Calculated properties

r²SCAN gives NaSrNiH6 in F-43m, No. 216 a relative mass loss Δm/m_0 for the first H2 release step of 0.29 %.
r²SCAN gives Li2MnH4 in Cmmm a relative mass loss Δm/m_0 for the first H2 release step of 2.42 %.
r²SCAN gives SrCaH4 in Pnma a relative mass loss Δm/m_0 for the first H2 release step of 2.30 %.
r²SCAN gives LiGaH4 in Cmcm, No. 63 a relative mass loss Δm/m_0 for the first H2 release step of 4.10 %.